a-SiO$_{2}$ slab with 4.1 surface OH per nm², reaction O-H* + HfCp(NMe2)3 → O-Hf(C5H5)(NMe2)2* + HNMe2 (HfCp(NMe2)3 = (cyclopentadienyl)tris(dimethylamido)hafnium) at a full inhibitor layer of benzotriazole (bound by benzotriazole + OH* → C6H4N3* + H2O; 2.1 per nm²), 1.45 nm² cell by HSE06-D3(BJ)//r2SCAN+rVV10 (remark: not checked against measurements; from a constrained structure, not a true saddle; one patch of a glass that a learned potential made; the slab has a lower form; the top may be a constrained point on the way into the layer) => E$_{TS}$ relative to the separated reactants -0.65 eV, ΔE‡ shift of the TS level by the inhibitor (inhibited − uninhibited, best site on each) 1.01 eV
bare tungsten(110), reaction Hf(NMe2)4 → C8H23HfN4* + H* (by C-H scission; Hf(NMe2)4 = tetrakis(dimethylamido)hafnium) at a full inhibitor layer of benzotriazole (bound by benzotriazole → C6H5N3*; 2.0 per nm²), less one molecule per cell,, 1.48 nm² cell by optB88-vdW//r2SCAN+rVV10 (remark: not checked against measurements) => E$_{TS}$ relative to the separated reactants -1.28 eV, reaction barrier from the adsorbed state 0.55 eV, ΔE‡ shift of the TS level by the inhibitor (inhibited − uninhibited, best site on each) 1.65 eV, energy of the adsorbed products relative to the separated reactants -2.45 eV
a-HfO$_{2}$ slab with 6.7 surface OH per nm², reaction O-H* + Ru(EtCp)2 → O-Ru(EtCp)* + EtCpH (Ru(EtCp)2 = bis(ethylcyclopentadienyl)ruthenium) at a full inhibitor layer of acetylacetone (enol) (bound by Hacac + OH* → C5H7O2* + H2O; 3.3 per nm²), less one molecule per cell,, 1.19 nm² cell by optB88-vdW//r2SCAN+rVV10 (remark: not checked against measurements; a higher saddle may lie on the way; from a constrained structure, not a true saddle; one patch of a glass that a learned potential made) => E$_{TS}$ relative to the separated reactants 2.06 eV, ΔE‡ shift of the TS level by the inhibitor (inhibited − uninhibited, best site on each) 1.65 eV
pristine TiN(100), reaction [C5H4N]* + Hf(NMe2)4 → NMe2* + [C5H4N]Hf(NMe2)3* (Hf(NMe2)4 = tetrakis(dimethylamido)hafnium) at a full inhibitor layer of pyridine (bound by pyridine → C5H4N* + ½ H2; 4.5 per nm²), 1.78 nm² cell by r2SCAN+rVV10 (remark: not checked against measurements; from a constrained structure, not a true saddle) => E$_{TS}$ relative to the separated reactants 4.99 eV, reaction barrier from the adsorbed state 5.67 eV
a-Si$_{3}$N$_{4}$ slab terminated by NH$_{2}$ (4.3 nm⁻²) and NH (4.3 nm⁻²), reaction Ru(tmm)(CO)3 → Ru(tmm)(CO)2* + CO (Ru(tmm)(CO)3 = tricarbonyl(trimethylenemethane)ruthenium) at a full inhibitor layer of HCOOH (bound by HCOOH + NH2* → CHO2* + NH3; 4.3 per nm²), less one molecule per cell,, 1.16 nm² cell by HSE06-D3(BJ)//r2SCAN+rVV10 (remark: not checked against measurements; an unconfirmed saddle; its edge-sharing tetrahedra may be unusually reactive; one patch of a glass that a learned potential made; the slab has a lower form) => E$_{TS}$ relative to the separated reactants 0.98 eV, reaction barrier from the adsorbed state 1.65 eV, ΔE‡ shift of the TS level by the inhibitor (inhibited − uninhibited, best site on each) 0.14 eV
borosilicate glass with a 4:15 molar ratio of boron to silicon (model composition Si$_{30}$B$_{8}$O$_{72}$), reaction B-O + H2O → B-OH + H-O of one molecule with one B-O bond, at one 1.37 Å bond picked for a low product, with the attacked B bonded to 3 O, and the leaving O to 2 B at an angle of 130° to the bond by PBE0-D3(BJ) on r2SCAN+rVV10 geometries (remark: barely checked against measurements; the glass is a bond-switching model; probably about 0.2 eV too low, to judge by coupled cluster on molecules) => reaction barrier measured from the free molecule and the empty glass 0.51 eV, barrier to reaction from the molecule's energetically most favourable state beside the bond 0.93 eV
bare C54 TiSi$_{2}$(001) surface, reaction Mo(MeCp)(CO)2(NO) → O* + C8H7MoNO2* (Mo(MeCp)(CO)2(NO) = dicarbonyl(methylcyclopentadienyl)(nitrosyl)molybdenum), 1.57 nm² cell by r2SCAN+rVV10 (remark: this method missed its lab check on barriers; other bonds change too; the slab has a lower form) => E$_{TS}$ relative to the separated reactants -4.44 eV
bare ruthenium(0001), reaction [C4H7O]* + Hf(OtBu)4 → OtBu* + [C4H7O]Hf(OtBu)3* (Hf(OtBu)4 = tetrakis(tert-butoxo)hafnium) at a full inhibitor layer of butanal (bound by butanal → C4H7O* + ½ H2; 3.8 per nm²), less one molecule per cell,, 1.57 nm² cell by r2SCAN+rVV10 (remark: not checked against measurements) => E$_{TS}$ relative to the separated reactants 1.11 eV, reaction barrier from the adsorbed state 2.38 eV, energy of the adsorbed products relative to the separated reactants -0.66 eV
a-Al$_{2}$O$_{3}$ (F coverage: 7.2 nm⁻²), reaction F* + HfCl4 → Cl* + HfFCl3, 1.11 nm² cell by HSE06-D3(BJ)//r2SCAN+rVV10 (remark: r2SCAN+rVV10 missed its lab check on barriers; a higher saddle may lie on the way; a lower path may exist; one patch of a glass that a learned potential made; other bonds change too; the saddle may be that of another motion; the slab has a lower form) => E$_{TS}$ relative to the separated reactants -0.82 eV
bare copper(111), reaction RuO4 → RuO4* (between the inhibitors) at a full inhibitor layer of butanoic acid (bound by nPrCOOH → C4H7O2* + ½ H2; 6.1 per nm²), 1.48 nm² cell by r2SCAN+rVV10 (remark: not checked against measurements; the inhibitors move aside, over an unknown barrier; the top may be a constrained point on the way into the layer) => E$_{TS}$ relative to the separated reactants 0.80 eV
a-SiO_x with x = 1.5 (simulation cell: Si$_{44}$O$_{66}$), reaction Si-Si + HF → Si-F + H-Si of one molecule with one Si-Si bond, at one 2.34 Å bond picked as typical, with the attacked Si bonded to 2 O and 2 Si, and the leaving Si to 4 Si at angles of 96°, 97° and 104° to the bond by r2SCAN on r2SCAN+rVV10 geometries (remark: barely checked against measurements; the glass is a bond-switching model; other bonds change too; probably about 0.2 eV too low, to judge by coupled cluster on molecules) => reaction barrier measured from the free molecule and the empty glass 1.39 eV, barrier to reaction from the molecule's energetically most favourable state beside the bond 1.35 eV
fluorinated silica glass (SiOF) at 7 at.% F (simulated as Si$_{36}$F$_{8}$O$_{68}$), reaction Si-F + HCl → Si-Cl + HF of one molecule with one Si-F bond, lowest found in a search over such bonds by r2SCAN+rVV10 (remark: barely checked against measurements; the glass is a bond-switching model; probably about 0.2 eV too low, to judge by coupled cluster on molecules) => reaction barrier measured from the free molecule and the empty glass 1.38 eV
OH-covered Cu$_{2}$O(100) (5.6 bridging OH per nm²), a model for native Cu oxide, reaction O-[C6H11]* + Hf(NMe2)4 → O-Hf(NMe2)3* + [C6H11]NMe2 (Hf(NMe2)4 = tetrakis(dimethylamido)hafnium) at a full inhibitor layer of 3-hexyne (bound by hexyne + H* → C6H11*; 2.8 per nm²), 1.43 nm² cell by HSE06-D3(BJ)//r2SCAN+rVV10 (remark: not checked against measurements; a higher saddle may lie on the way; from a constrained structure, not a true saddle) => E$_{TS}$ relative to the separated reactants 2.89 eV, reaction barrier from the adsorbed state 3.49 eV
a-HfSiO$_{4}$, reaction Hf-O + NH3 → Hf-NH2 + H-O of one molecule with one Hf-O bond, mean over 3 typical bonds by r2SCAN+rVV10 (remark: barely checked against measurements; a learned potential made the glass; probably about 0.2 eV too low, to judge by coupled cluster on molecules; the search is unsure in glasses with a metal; at some sites the attacked bond doesn't fully break) => reaction barrier measured from the free molecule and the empty glass 1.33 eV
bare Pt(111), reaction [C2H3O2]* + MoCl5 → Cl* + [C2H3O2]MoCl4* at a full inhibitor layer of acetic acid (bound by AcOH → C2H3O2* + ½ H2; 7.2 per nm²), 1.67 nm² cell by r2SCAN+rVV10 (remark: not checked against measurements; an unconfirmed saddle) => E$_{TS}$ relative to the separated reactants 1.41 eV